r2SCAN+rVV10 gives a Si atom (in C3H9Si; bonded to 3 C, and to N of the surface) of the adsorbed product of the step N-H* + SiMe3(NMe2) → N-SiMe3* + HNMe2 on amorphous Si3N4 (NH2: 4.3 nm⁻², NH: 4.3 nm⁻²) (coverage 0.86 per nm²) (remark: one small patch, and a learned potential made the glass; the surface is metastable, as it has a lower form; the product may have lower forms) a minimum bond distance r_min(Si–C) of 1.87 Å, a longest Si–C bond length of 1.88 Å, an adsorbate–surface Si–N bond length of 1.72 Å and a height relative to the topmost heavy atom of the surface before adsorption of 0.7 Å.
r2SCAN+rVV10 gives a Si atom (in C3H9Si; bonded to 3 C, and to Si of the surface) of reacted SiMe3F (split into C3H9Si (on Si) and F (on Si)) on clean NiSi(010) slab (Miller indices referred to the Pnma cell with b shortest) (coverage 0.89 per nm²) (remark: the thin slab distorts; the surface is metastable, as it has a lower form; other products may be lower) a minimum bond distance r_min(Si–C) of 1.87 Å, a longest Si–C bond length of 1.88 Å, an adsorbate–surface Si–Si bond length of 2.37 Å and a height relative to the topmost heavy atom of the surface before adsorption of 2.5 Å.
r2SCAN+rVV10 predicts that a Si atom (bonded to 3 C and N; one of 2 alike) of intact adsorbed SiMe3(NHSiMe3) on SiO2 (amorphous, dried, strained and exposed Si, free OH: 1.4/nm²) (coverage 0.69 per nm²) (remark: one small patch, and a learned potential made the glass; the surface is metastable, as it has a lower form) has a minimum bond distance r_min(Si–C) of 1.85 Å, a longest Si–C bond length of 1.87 Å, an internuclear distance of the silicon-nitrogen bond of 1.86 Å and a height relative to the topmost heavy atom of the surface before adsorption of 1.4 Å.
r2SCAN+rVV10 gives a Si atom (in C3H9Si; bonded to 3 C, and to O of the surface) of the adsorbed product of the step O-H* + SiMe3(NMe2) → O-SiMe3* + HNMe2 on (111) facet of In2O3 in the bixbyite structure, hydroxylated to 3.4 bridging OH per nm² (coverage 0.56 per nm²) (remark: the product may have lower forms) a minimum bond distance r_min(Si–C) of 1.87 Å, a longest Si–C bond length of 1.88 Å, an adsorbate–surface Si–O bond length of 1.64 Å and a height relative to the topmost heavy atom of the surface before adsorption of 1.5 Å.
r2SCAN+rVV10 gives a Si atom (in C3H9Si; bonded to 3 C, and to N of the surface) of the adsorbed product of the step N-H* + SiMe3(NMe2) → N-SiMe3* + HNMe2 on AlN(10-10), with one NH2 on each top Al and one H on each top N (coverage 1.08 per nm²) (remark: the product may have lower forms) a minimum bond distance r_min(Si–C) of 1.87 Å, a longest Si–C bond length of 1.89 Å, an adsorbate–surface Si–N bond length of 1.73 Å and a height relative to the topmost heavy atom of the surface before adsorption of 1.6 Å.
r2SCAN+rVV10 predicts that a Si atom (in C4H12NSi; bonded to 2 C and N, and to Ge of the surface) of reacted SiMe2(NMe2)2 (split into C4H12NSi (on Ge and Si) and C2H6N (on Si)) on clean Si0.5Ge0.5(100)-p(2×2) with buckled dimers (coverage 0.82 per nm²) (remark: one random arrangement of the alloy; other products may be lower) has a minimum bond distance r_min(Si–C) of 1.86 Å, a longest Si–C bond length of 1.87 Å, an internuclear distance of the silicon-nitrogen bond of 1.94 Å, an adsorbate–surface Si–Ge bond length of 2.42 Å and a height relative to the topmost heavy atom of the surface before adsorption of 1.5 Å.
r2SCAN+rVV10 predicts that a Si atom (in C3H9Si; bonded to 3 C, and to O of the surface) of the adsorbed product of the step O-H* + SiMe3(NMe2) → O-SiMe3* + HNMe2 on amorphous HfO2 with 6.7 OH per nm² (coverage 0.84 per nm²) (remark: one small patch, and a learned potential made the glass; the product may have lower forms) has a minimum bond distance r_min(Si–C) of 1.87 Å, a longest Si–C bond length of 1.88 Å, an adsorbate–surface Si–O bond length of 1.63 Å and a height relative to the topmost heavy atom of the surface before adsorption of 1.0 Å.
r2SCAN+rVV10 gives a Si atom (in C3H9Si; bonded to 3 C, and to N of the surface) of reacted SiHMe3 (split into C3H9Si (on N) and H (on Ta)) on structurally distorted (100)-oriented cubic TaN with a bare surface (coverage 0.65 per nm²) (remark: the thin slab distorts; the surface is metastable, as it has a lower form; other products may be lower) a minimum bond distance r_min(Si–C) of 1.87 Å, a longest Si–C bond length of 1.89 Å, an adsorbate–surface Si–N bond length of 1.78 Å and a height relative to the topmost heavy atom of the surface before adsorption of 2.1 Å.
r2SCAN+rVV10 gives a Si atom (bonded to 3 C and Cl) of intact adsorbed SiMe3Cl on Ir(111), with a quarter layer of O in fcc hollows (2×2) (coverage 0.98 per nm²) (remark: at best metastable, as a reacted form is lower) a minimum bond distance r_min(Si–C) of 1.85 Å, a longest Si–C bond length of 1.86 Å, an internuclear distance of the silicon-chlorine bond of 2.15 Å and a height relative to the topmost heavy atom of the surface before adsorption of 2.8 Å.
r2SCAN+rVV10 gives a Si atom (in C3H9Si; bonded to 3 C, and to O of the surface) of the adsorbed product of the step SiMe3(NMe2) → SiMe3* + NMe2* on bare MgO(100) (coverage 0.71 per nm²) (remark: the product may have lower forms) a minimum bond distance r_min(Si–C) of 1.87 Å, a longest Si–C bond length of 1.91 Å, an adsorbate–surface Si–O bond length of 1.70 Å and a height relative to the topmost heavy atom of the surface before adsorption of 2.2 Å.
r2SCAN+rVV10 predicts that a Si atom (in C3H9Si; bonded to 3 C, and to Si of the surface) of reacted SiHMe3 (split into C3H9Si (on Si and Ti) and H (on Si and Ti)) on bare C54-TiSi2(001) (coverage 0.64 per nm²) (remark: the thin slab distorts; the surface is metastable, as it has a lower form; other products may be lower) has a minimum bond distance r_min(Si–C) of 1.88 Å, a longest Si–C bond length of 1.91 Å, an adsorbate–surface Si–Si bond length of 2.38 Å and a height relative to the topmost heavy atom of the surface before adsorption of 2.4 Å.
r2SCAN+rVV10 predicts that a Si atom (in C2H6Si; bonded to 2 C, and to 3 Ru of the surface) of the adsorbed product of the step SiMe3* → SiMe2* + Me* (earlier: SiMe3(NMe2) dissociates at its bond to NMe2) on clean Ru(0001) surface (coverage 0.99 per nm²) (remark: the product may have lower forms) has a minimum bond distance r_min(Si–C) of 1.89 Å, a longest Si–C bond length of 1.93 Å, a distance from Si to the nearest surface Ru atom of 2.37 Å, a longest adsorbate–surface Si–Ru bond of 2.64 Å and a height relative to the topmost heavy atom of the surface before adsorption of 1.9 Å.